Computed values

formula & symmetry & system & method & atomic volume [Å^3/atom] \\
\hline
intermetallic W$_3$Ta$_3$PtAg & #47 & biaxially strained by -0.75% in the (001) plane & GGA-PBEsol & 16.2 \\
ZnGePAs & #24 & - & GGA-PBE & 21.9 \\